Calculated properties

Within HSE06 ΔSCF on r2SCAN geometries, Zr on Hf's site next to interstitial N in monoclinic HfO2 (space group P21/c) (charge -1, on the O site with 3 Hf at 2.04 to 2.14 Å, atom: N with 1 O at 1.51 Å, 2 Hf at 2.11 to 2.20 Å and 1 Zr at 2.22 Å, part of the defect) (remark: such values missed their lab check) is found to have a N 1s XPS chemical shift vs. N on the O site (q = -1) of 2.12 eV.